* Al2Pd9Te in P4/mmm, tetragonal: DFT-r2SCAN C_abs/V of a small sphere in water (400–700 nm) 13 μm²/μm³, C_abs/V of a small sphere in water (700–1350 nm) 3.8 μm²/μm³
* ZnCu5Si in Cmcm, orthorhombic: DFT-r2SCAN C_abs/V of a small sphere in water (400–700 nm) 17 μm²/μm³, C_abs/V of a small sphere in water (700–1350 nm) 4.2 μm²/μm³
* Mg3In12Bi in P4/mmm: DFT-r2SCAN C_abs/V of a small sphere in water (400–700 nm) 4.1 μm²/μm³, C_abs/V of a small sphere in water (700–1350 nm) 1.0 μm²/μm³
* GaMn2B2 in Cmmm, orthorhombic: DFT-r2SCAN C_abs/V of a small sphere in water (400–700 nm) 15 μm²/μm³, C_abs/V of a small sphere in water (700–1350 nm) 6.3 μm²/μm³